Calculated properties

bixbyite In2O3 in Ia-3, Al on In's site, charge +1, spin 1/2, on the In site with 6 O at a mean 2.19 Å, about C2 symmetry, nucleus: In with 6 O at 2.16 to 2.33 Å, 2.33 Å from the atom with the most spin, mean of 2 alike / hybrid DFT (HSE06) / CQ(¹¹⁵In) 181 MHz / asymmetry parameter of the electric-field-gradient (EFG) tensor 0.52 / Voronoi spin population of the atom -0.004 electrons / PAW-sphere s spin population of the atom -0.002 electrons / spin-up minus spin-down p occupation in the atom's PAW sphere -0.003 electrons
dissociative ionization of gaseous SeH(SH) by electron impact to give SeH + SH⁺ + 2 e⁻ / B2GP-PLYP-D3(BJ)//ωB97X-D3(BJ) (remark: not checked against measurements) / 0 K thermochemical limit for the reaction 12.56 eV
Si(110), with one H on each top Si atom versus amorphous SiO2 with 4.1 OH per nm², initial uptake of Si2H6 with no inhibitor, precursor supplied at 10 Pa / transition-state theory on rev-vdW-DF2//r²SCAN+rVV10 (no better than guessing on published processes) (remark: this method missed its lab check on sticking probabilities; first steps on ideal surfaces, not a film's selectivity; one patch of a glass that a learned potential made; the slab has a lower form; this approach missed its lab check on selectivity) / log10 of the uptake rate on H-terminated Si(110) over that on SiO2 (400 °C) -7.3 / log10 of the uptake rate on H-terminated Si(110) over that on SiO2 (500 °C) -6.2 / log10 of the uptake rate on H-terminated Si(110) over that on SiO2 (600 °C) -5.3
the reaction SiH2OC(CH3)(CHC(CH3)(O))* → SiHOC(CH3)(CHC(CH3)(O))* + H* on Mo(321) / harmonic transition-state theory on r²SCAN+rVV10//rev-vdW-DF2 (remark: the same calculation in rev-vdW-DF2 missed its lab check on barriers) / log10 kf(200 °C) in s⁻¹ 12.0 / log10 kf(300 °C) in s⁻¹ 12.3 / log10 kf(400 °C) in s⁻¹ 12.5 / log10 of the reverse rate coefficient in s⁻¹ per surface site at 300 °C, for unit coverages of the reacting species 6.8
amorphous InGaZnO₄, O atom (bonded to 1 In, 1 Ga and 1 Zn at 1.83 to 2.18 Å), sample 2, generated by quenching, no defect introduced / LAK on r²SCAN geometries (remark: such values missed their lab check; a learned potential made the glass) / ¹⁷O quadrupole coupling C_Q (eQV_zz/h) 3.56 MHz
Al(CH3CH(CH2)CH3)3 adsorbed on Al-terminated θ-CuAl2(001) / rev-vdW-DF2 (remark: this method missed its lab check on binding energies; some starts fell apart, so it may be short-lived) / ΔG_ads (harmonic approximation, 200 °C, 10 Pa) 0.14 eV / ΔG_ads (harmonic approximation, 300 °C, 10 Pa) 0.43 eV / ΔG_ads (harmonic approximation, 400 °C, 10 Pa) 0.73 eV
random zinc-blende In0.5Al0.5P alloy / DFT (r2SCAN) / a-axis lattice parameter 5.685 Å / average aluminum-phosphorus bond length 2.388 Å / average indium-phosphorus bond length 2.541 Å
zinc-blende AlSb, C substituting for Sb, N_defect = 1e20 cm^-3, charge state -1, free-carrier scattering omitted / r²SCAN + T-matrix and Boltzmann transport (remark: this method missed its lab check on dopants that give free carriers; the defect's scattering is probably a little low) / mean phonon scattering rate at 0.5 THz due solely to defect-induced IFC changes 0.023 ns⁻¹ / mean phonon scattering rate at 1 THz due solely to defect-induced IFC changes 0.64 ns⁻¹ / mean phonon scattering rate at 1.5 THz due solely to defect-induced IFC changes 7.8 ns⁻¹ / mean phonon scattering rate at 2 THz due solely to defect-induced IFC changes 41 ns⁻¹ / mean phonon scattering rate at 3 THz due solely to defect-induced IFC changes 130 ns⁻¹
Ti-doped tetragonal Hf₀.₅Zr₀.₅O₂ (P42/nmc) with 6.25% of the cation sites substituted, εxx = εyy = -2% referred to the polar phase's (111) plane, this phase's own lowest-energy orientation, one SQS realization, Hf₁₅Zr₁₅Ti₂O₆₄ / r²SCAN+rVV10 (remark: the tetragonal cell is distorted, and is tetragonal only on average) / effective coordination number of titanium 4.2 / d_mean(Ti), bond length 1.883 Å / effective coordination number of hafnium 6.4 / d_mean(Hf), bond length 2.116 Å / effective coordination number of zirconium 6.6 / d_mean(Zr), bond length 2.139 Å
transition structure for the gas-phase conversion of SiCl₃(CH₂CH₂CH₃) and SiH(OSiH₃)₃ into SiHCl₂(CH₂CH₂CH₃) and SiCl(OSiH₃)₃, singlet path; second reactant: a molecular model of a hydride; surface modeled: silica / ωB97X-D3(BJ) / Si-Cl distance (breaking bond) 2.53 Å / Mayer bond order (MBO) of the Si–Cl bond being broken 0.46 / Si-H distance (breaking bond) 1.65 Å / Mayer bond order (MBO) of the Si–H bond being broken 0.40 / r_Si–H (forming bond) 1.55 Å / BO_Mayer(Si–H) of the forming bond 0.54
Li in place of Zn at the 180° domain wall on (11-20) in wurtzite ZnO, the armchair inversion boundary, charge -1, one defect per 116 Å² of wall, wall moving held flat / r²SCAN on r²SCAN+rVV10 geometries (remark: not checked against measurements; uncorrected for its images' field, which can attract the wall) / barrier to the wall stepping through the defect in the more favorable direction 0.937 eV / barrier to the wall stepping through the defect in the less favorable direction 0.937 eV / maximum cumulative energy rise as the domain wall passes the defect, easier direction 0.988 eV / overall migration barrier of the domain wall past the defect in the harder direction 0.988 eV
gas-phase reaction SiI3OC(CH3)(CHC(CH3)(O)) → CH3C(O)CHCCH2 + SiI3OH / r²SCAN+rVV10//PBE0-D3(BJ) (remark: not checked against measurements) / enthalpy change for the reaction at 298 K 147.7 kJ/mol
bare CoSi2(111), ending in a Si-Co-Si trilayer, surface Si atom (bonded to 3 Co and 3 Si, and to Cl of the adsorbate; level with the adsorbate-free surface's top heavy atom) beside reacted SiHCl3 (split into Cl2Si (on Co and Si), H (on Si) and Cl (on Co and Si)), coverage 0.91 per nm² / PBEsol ΔSCF on r²SCAN+rVV10 geometries (remark: its lab check passed, but had no case like this; other products may be lower) / BE(Si 2p3/2) relative to the Fermi edge with single-line experimental calibration 99.81 eV / EB(Si 2p3/2) − EB(substrate Si 2p3/2) 0.23 eV
isolated neutral Ru–W atom pair, lowest-energy state found, classical scattering from the repulsive branch, as a function of c.m. collision energy / scalar-relativistic PBE0 (remark: not checked against measurements) / transport cross section at 100 eV 4.67 Å² / transport cross section at 300 eV 3.21 Å² / transport cross section at 1000 eV 1.93 Å² / transport cross section at 3000 eV 1.09 Å²
B on Ta's site in amorphous Ta2N, mean over sites / PBEsol on r²SCAN geometries (remark: not checked against measurements; a learned potential made the glass) / substitutional defect formation energy (bulk B and bulk Ta reservoirs) 1.31 eV
sapphire (Al₂O₃), interstitial H paired with a native O interstitial, charge -1, C1 symmetry, local vibrational mode: the highest of 5, mainly a stretch of O-H / DFT (r2SCAN) (remark: rough, as the stretch pulls hard on its neighbours) / Δω_harm (H→D at the defect) -825.5 cm^-1 / harmonic H/D frequency ratio with the defect's H replaced by D 1.373 / harmonic wavenumber shift Δν for ¹⁸O-for-¹⁶O substitution at one oxygen atom 0.99 Å from the defect's hydrogen -9.2 cm^-1